DFT results

LiBiPd2O4 (P4/nmm, tetragonal) | derived from AMSET without the carriers' screening of phonons (r2SCAN's bands fitted to HSE06's, with spin-orbit coupling), and from the phonons' Boltzmann equation (r2SCAN) | peak n-type ZT at 900 K with the lattice thermal conductivity scaled from 300 K 0.191